{"formula": "c-Si", "case": "point defect Mn_Si, charge +1, spin 1, about Td symmetry, nucleus: Mn with 4 Si at 2.48 to 2.49 Å, part of the defect and with the most spin", "xc": "PBEsol on HSE06 geometries", "remark": "may be spin-contaminated", "net spin on the atom (in its Voronoi cell) [electrons]": 3.234}